Simulation summary

| compound | symmetry | functional | result |
|---|---|---|---|
| Ce1 Li6 N6 U2 | P-3 | HSE06 hybrid DFT | computed Eg (direct) 0.88 eV |
| AgBiCr2O8 | P-3m1 | HSE06 hybrid DFT | computed Eg (direct) 3.10 eV; bandgap calculated with spin–orbit coupling (SOC) 2.74 eV; computed lowest direct bandgap including spin-orbit interaction 2.87 eV |
| Br4 Ce1 K1 | C2/m | HSE06 hybrid DFT | computed Eg (direct) 4.31 eV |
| La1 Mo1 O6 Sr2 | P21/c | HSE06 hybrid DFT | computed Eg (direct) 1.63 eV |